First-principles data

According to r²SCAN+rVV10, SiMe3F adsorbed on bare NiAl(110) (intact molecule, surface coverage 1.08 nm^-2) has a net charge of the adsorbed species by Bader partitioning of -0.10 e and a Δφ upon adsorption of -1.27 eV.
At the ωB97M-V/SMD//B3LYP-D4 with no outer waters level, [PtCl(OH)5]²⁻(aq) (octahedrally coordinated, singlet spin state) shows a Wiberg bond order of the Pt–Cl bond of 0.43, a smallest WBI between Pt and coordinated OH⁻ of 0.45 and a highest WBI among the Pt–OH bonds of 0.49.
At the rev-vdW-DF2 level, C in place of one Ni atom 1.7 Å below the ferromagnetic Ni(100) surface (C relaxes off the site) shows a Δz of C from the topmost clean-surface atoms (positive outward) of 0.36 Å, a C displacement from the ideal lattice site of 2.05 Å, a shortest C–Ni distance of 1.81 Å, a C Bader charge of -0.58 e, a change in the slab's magnetic moment of -2.4 μB and a greatest distance moved by a host atom of 0.05 Å.
At the r²SCAN+rVV10 level, the reaction Ru(EtCp)2 → C14H17Ru* + H* (by C-H scission; Ru(EtCp)2 = bis(ethylcyclopentadienyl)ruthenium) at a full inhibitor layer of 2,2,6,6-tetramethyl-3,5-heptanedione (enol) (bound by Hthd → C11H19O2* + ½ H2; 1.3 per nm²) on bare Cu(111) (1.48 nm² cell) (remark: the inhibitors move aside, over an unknown barrier) shows a Bader atomic charge of the Cu atom taking part in the reaction, at the transition state of 0.17 e, a Bader atomic charge of the C atom taking part in the reaction, at the transition state of -0.18 e and a Bader atomic charge of the H atom taking part in the reaction, at the transition state of -0.13 e.
According to RPBE//rev-vdW-DF2, the reaction SiF2* → SiF* + F* on Ni/Si-terminated NiSi(111) (remark: not checked against measurements) has a reaction energy for separately adsorbed reactants and products of -0.59 eV.
According to r2SCAN, a Ga atom (bonded to 4 O; 3.31 Å from the defect) at an O vacancy (charge 0; the missing O was bonded to 2 In and 2 Zn; nearest metals In at 1.4 Å, Zn at 2.0 Å, Zn at 2.0 Å, Zn at 3.3 Å and Ga at 3.3 Å) in melt-quenched amorphous InGaZnO4 (quench rate 270 K/ps) (remark: not checked against measurements; a learned potential made the glass; the structure isn't a minimum in HSE06; includes a lasting rearrangement of the glass; with the core hole its sign may differ) has a Ga 1s binding energy shift in the initial-state approximation, relative to the Ga mean in the pristine film of -0.28 eV and an initial-state Ga 1s core-level shift (CLS) from the same atom's binding energy in the pristine structure of -0.23 eV.
According to RPBE, Al substituting for Si at the tetragonal MoSi2(110)/Ti-terminated TiN(111) coincidence interface (one impurity atom per 0.71 nm², near-coincidence match of 4:9 surface cells, in-plane rotation 0.1°, misfit accommodated by straining TiN 0.9% and 0.6%) (remark: the same calculation in r2SCAN missed its lab check; an idealized interface, with no sites tried inside the TiN; the conductor would break within itself first) has a Rice-Wang strengthening energy per solute atom (positive = strengthening, negative = embrittling), solute remaining on the TiN surface of 1.04 eV.
According to r2SCAN, oxygen vacancy near the a-ZrO2/a-Al2O3 interface (5.4 Å into the amorphous ZrO2 from interface 1, total charge +1, reaction: H in the O vacancy → the vacancy + H on a nearby anion) (remark: one path at one site in one model; not checked against measurements) has an ETS − EIS of 2.07 eV, a reverse barrier of 0.07 eV and a reaction energy (negative = exothermic) of 1.99 eV.
According to detailed balance with unit sticking on r²SCAN+rVV10//rev-vdW-DF2, SiH2F2 adsorbed on the (131) surface of C54-phase TiSi2 with mixed Si/Ti termination (lattice parameters a < b < c) (remark: the same calculation in rev-vdW-DF2 missed its lab check on binding energies; some starts fell apart, so it may be short-lived) has a log10 of the desorption rate constant in s⁻¹ at 200 °C of 2.4, a log10 of the desorption rate constant in s⁻¹ at 300 °C of 4.9 and a log10 of the desorption rate constant in s⁻¹ at 400 °C of 6.6.
According to HISS, F occupying the oxygen site in amorphous 2:1:1 In-Ga-Zn oxide (oxygen position formerly bound to gallium (1.84 Å), zinc (1.86 Å) and indium (2.14 Å)) (remark: a learned potential made the glass; not checked against measurements; one site in one model; includes a lasting rearrangement of the glass) has an energy of the oxygen vacancy filling reaction with half a molecule of F2 (defect charge 0 unfilled and +1 filled, Fermi level at the conduction band minimum, negative if favoured) of -4.78 eV and an energy of the oxygen vacancy filling reaction with half a molecule of F2 (defect charge +2 unfilled and +1 filled, Fermi level at the conduction band minimum, negative if favoured) of -5.19 eV.
According to HSE06, a C_{O} center in monoclinic ZrO2 (charge +3, spin 1/2, on the O site with 3 Zr at a mean 2.09 Å, about C1 symmetry, nucleus: Zr with 6 O at 2.03 to 2.32 Å and 1 C at 2.48 Å, 2.48 Å from the atom with the most spin) has a f-electron spin density integrated over the atomic PAW sphere of 0.001 electrons.
According to HSE06-D3(BJ)//r²SCAN+rVV10 with a CCSD(T) cluster correction, the etch step H2O2(g) → H2O (near the surface, with no covalent bond to it) + O (on its neighbour Si and the site's own Si), with the surface's Si-Si (the named bond) parted (the first reaction of H2O2 near the Si-Si back bond of (*Si)2SiF2; once the site has reacted with 1 HF) on mono-H-terminated Si(111), one H per top-layer Si (surface area of 1.15 nm² per cell) (remark: r2SCAN+rVV10 missed its lab check on barriers; another bond may react more easily) has an E(TS) − E(adsorbed state) of 0.74 eV, a relative energy of the transition state, with the separated reactants as zero of 0.45 eV, a reverse barrier of 5.94 eV and an overall activation energy, taken as the largest climb from any state to a later one of 0.74 eV.
According to r²SCAN+rVV10, a 5-layer MoS2 slab with the stacking sequence AbA BcB AbA BcB AbA (site letters run upward through the stack, cations lowercase and anions uppercase) has an interlayer distance between the facing atomic planes of layers 1 and 2 from the bottom of 3.104 Å, an interlayer distance between the facing atomic planes of layers 2 and 3 from the bottom of 3.096 Å, an interlayer distance between the facing atomic planes of layers 3 and 4 from the bottom of 3.096 Å and an interlayer distance between the facing atomic planes of layers 4 and 5 from the bottom of 3.104 Å.
According to transition-state theory on rev-vdW-DF2//r²SCAN+rVV10, the reaction MoF6 → MoF4* + F* + F* (in which further bonds part too) on bare Mo(110) (1.12 nm² cell, gas at 10 Pa) (remark: this method missed its lab check on sticking probabilities; with estimated vibrations) has a decadic logarithm of the rate coefficient in s⁻¹ for reaction out of the adsorbed state at 250 °C of 11.9.
According to r²SCAN+rVV10, a surface Ru atom (bonded to 9 Ru, and to F and Mo of the adsorbate; level with the adsorbate-free surface's top heavy atom) beside intact adsorbed MoF6 on bare Ru(0001) (coverage 0.99 per nm²) (remark: at best metastable, as a reacted form is lower) has a minimum Ru–Ru bond length of 2.54 Å, a maximum bond distance r_max(Ru–Ru) of 2.92 Å, a Ru–F(ads) bond length of 2.12 Å and a Ru–Mo(ads) bond length of 2.47 Å.
According to HISS, hydrogen interstitial (H_i) in a-In-Ga-Zn-O with In:Ga:Zn = 1:1:4 (site-averaged, EF at the CBM, relative to ½H2) (remark: a learned potential made the glass; not checked against measurements; some of its traps are shallow in r2SCAN, and may ionise in a larger cell) has a ΔEf (charge -1) of 0.26 eV.
At the LDA level, wurtzite-structure ZnO with 12.5% cation-site occupancy by indium and 6.25% charge-compensating metal-site vacancies (fully relaxed, single Zn39In6O48 SQS, single domain) (remark: not checked against measurements; the gap is narrow, which makes responses unsure) shows a stiffness matrix element C11 of 175 GPa, a stiffness matrix element C12 of 110 GPa, a stiffness matrix element C13 of 91 GPa, a stiffness matrix element C33 of 163 GPa and a stiffness matrix element C44 of 34 GPa.
At the binary-encounter-Bethe (BEB) theory on Hartree-Fock orbitals with an ωB97M-V threshold level, gaseous SbH2(SMe) (name: dihydrido(methanethiolato)antimony) (remark: not checked against measurements) shows a rate coefficient for ionization by electron impact (Maxwell–Boltzmann distribution, k_BT_e = 2 eV) of 6.3e-16 m³/s, a rate coefficient for ionization by electron impact (Maxwell–Boltzmann distribution, k_BT_e = 3 eV) of 4.3e-15 m³/s, a rate coefficient for ionization by electron impact (Maxwell–Boltzmann distribution, k_BT_e = 5 eV) of 2.3e-14 m³/s and a rate coefficient for ionization by electron impact (Maxwell–Boltzmann distribution, k_BT_e = 10 eV) of 1e-13 m³/s.
At the r2SCAN level, Si segregated to the Σ11 (113)[1-10] symmetric tilt GB in face-centred cubic Ir (Ir-site substitution, solute areal density 1.17 nm⁻²) shows a closest Si-Ir approach of 2.44 Å, a Bader charge of the Si solute of 1.15 e and an extra boundary-normal displacement of the grains compared with the clean boundary (positive = expansion) of -0.02 Å.
According to ωB97X-D3(BJ), Al(CH3)2Cl + CH3OH → Al(CH3O)(CH3)Cl + CH4 (gas-phase protonolysis) has a R_Al–C (reacting bond in reactant 1) of 1.94 Å, a Mayer's bond order for the reacting aluminum-carbon bond in the first-listed reactant of 1.10, a Hirshfeld partial charge on the Al atom of the first reactant of 0.58 e, a bond distance d(H–O) (reactant 2, reacting bond) of 0.96 Å and a H–O Mayer bond order in the second reactant (reacting bond) of 0.98.
According to transition-state theory on ωB97M-V//r²SCAN+rVV10, the reaction O-H* + Si2Cl6 → O-Si(SiCl3)Cl2* + HCl at a full inhibitor layer of (dimethylamino)trimethylsilane (bound by SiMe3(NMe2) + H* → SiC3H9* + C2H7N; 0.7 per nm²) on methylated amorphous SiO2 as a model for SiOCH, with 2.8 Si–CH3 nm⁻² and 1.4 OH nm⁻² (lateral cell area 1.45 nm², under 10 Pa of gas) (remark: not checked against measurements; one patch of a glass that a learned potential made; the slab may have a lower form; with estimated vibrations) has a log10 of net reaction events per site per second at 250 °C, disregarding competing reactions of -9.8, a log10 of net reaction events per site per second at 400 °C, disregarding competing reactions of -7.9 and a log10 of net reaction events per site per second at 550 °C, disregarding competing reactions of -6.7.
At the ωB97M-V//ωB97X-D3(BJ) level, the gas-phase ion-pair formation e⁻ + RhCp(CO)(OH2) → RhCp(OH2)⁻ (as loosely held pieces) + CO⁺ + e⁻ (remark: not checked against measurements) shows a 0 K thermochemical limit for the reaction of 15.76 eV.
According to B2GP-PLYP-D3(BJ)//ωB97X-D3(BJ), the ion-pair process e⁻ + AlCl2(NSi2H6)(g) → AlCl2⁻(g) + NSi2H6⁺(g, rearranged) + e⁻ (remark: not checked against measurements) has a 0 K thermochemical limit for the reaction of 8.31 eV.
According to optB88-vdW//rev-vdW-DF2, dissociation of adsorbed cyclo[C(CH)CHCHCHCH] into cyclo[C(C)CHCHCHCH]* and H* on Rh(211) (remark: the same calculation in rev-vdW-DF2 missed its lab check) has an Ea from the adsorbed reactant of 0.26 eV.